Simulation summary

r²SCAN+DMFT at 600 K with a fixed double counting, paramagnetic predicts that Ni₄ScAs₂ (space group P4₂/mnm) (double counting: fixed, bands: r2scan, kelvin: 600) has a DMFT gap in the paramagnetic phase of 0.0 eV, a DMFT mass enhancement of 1.36, a Sommerfeld parameter γ per f.u. in dynamical mean-field theory (DMFT) of 13.6 mJ/(mol K²), a largest screened local moment along one axis from paramagnetic DMFT of 0.07 μB and a largest DMFT instantaneous on-site magnetic moment (z component) of 0.98 μB. PBEsol+DMFT at 600 K with a fixed double counting, paramagnetic predicts that CuMn₄Ti₅ (space group P4/mmm) has a DMFT gap in the paramagnetic phase of 0.0 eV, a DMFT mass enhancement of 1.46, a Sommerfeld parameter γ per f.u. in dynamical mean-field theory (DMFT) of 37.5 mJ/(mol K²), a largest DMFT instantaneous on-site magnetic moment (z component) of 2.15 μB and a largest screened local moment along one axis from paramagnetic DMFT of 0.82 μB.